tetragonal CuBO₂ (I-42d, No. 122), temperature: 300
functional: r2SCAN+U
lattice thermal conductivity along the most conductive direction at room temperature (BTE, r2SCAN+U): 10.04 W/m·K
average lattice thermal conductivity of the isotopically pure crystal at room temperature (BTE, r2SCAN+U): 9.63 W/m·K
four-phonon scattering fraction for heat-carrying modes at room temperature from the Boltzmann transport equation with r2SCAN+U: 24.0 %
MFP above which phonons contribute half of κL at room temperature from the Boltzmann transport equation with r²SCAN+U: 56.8 nm
BTE-calculated LTC along the a axis at room temperature using r2SCAN+U: 9.27 W/m·K
lattice thermal conductivity along the b axis at room temperature (BTE, r2SCAN+U): 9.27 W/m·K